the reaction cyclo[CH2CHCHCHCHCH]* → C6H6* + H* on Si-terminated tetragonal MoSi2(112) | r2SCAN+rVV10//rev-vdW-DF2 (remark: the same calculation in rev-vdW-DF2 missed its lab check) | activation energy from the adsorbed reactant 0.74 eV
the reaction Co(CH2CHCH2)* → Co(CH2CHCH)* + H* on Co(0001) | rev-vdW-DF2 (remark: this method missed its lab check) | activation energy from the adsorbed reactant 0.60 eV
*CH3CH(CH3)NCHCNC(CH2)CH2 → *CH3CH(CH2)NCHCNC(CH2)CH2 + *H over Ni(111) | RPBE//rev-vdW-DF2 | activation energy from the adsorbed reactant 1.08 eV
reaction Ru(hfac)* → Ru* + hfac* on Ru(0001), hfac: hexafluoroacetylacetonate | rev-vdW-DF2 (remark: this method missed its lab check; an earlier saddle may be higher) | activation energy from the adsorbed reactant 0.21 eV
surface reaction CH3Cl_ads → CH3_ads + Cl_ads on NiSi(010) terminated by both Ni and Si atoms (axis convention b < a < c) | rev-vdW-DF2 (remark: this method missed its lab check) | activation energy from the adsorbed reactant 0.71 eV | transition-state energy referenced to the vapor-phase reactant 0.33 eV
reaction Mo(NH2)* → Mo* + NH2* on Mo/N-terminated β-Mo2N(001) | r2SCAN+rVV10//rev-vdW-DF2 (remark: the same calculation in rev-vdW-DF2 missed its lab check) | activation energy from the adsorbed reactant 0.79 eV
the reaction CH2N* → CH2* + N* on Al-terminated θ-CuAl2(001) | r2SCAN+rVV10//rev-vdW-DF2 (remark: the same calculation in rev-vdW-DF2 missed its lab check) | activation energy from the adsorbed reactant 1.22 eV
fragmentation of adsorbed SiBr2N(CH3)2 into N(CH3)2 and SiBr2 adspecies on Si-terminated Mo3Si(110) | rev-vdW-DF2 (remark: this method missed its lab check) | activation energy from the adsorbed reactant 0.60 eV